Task: estimate the HSE06 result for CaLaN (P4/nmm, No. 129).
Answer: calculated band gap 0.00 eV

Task: estimate the r2SCAN result for Ca₃PuS₄ (P4/mmm, No. 123).
Answer: states at the Fermi level 0.20 per eV per atom